Compound & Case & Theory & Shortest Ru-Cu distance [Å] & Bader charge of the Ru solute [e] & Expansion normal to the boundary, relative to the clean one [Å] \\
\hline
Ru impurity in a Σ7 [1̄11](321) symmetric tilt boundary of FCC Cu & taking the place of copper atoms, 4.18 solute atoms per square nanometre & r²SCAN & 2.52 & -0.10 & 0.00 \\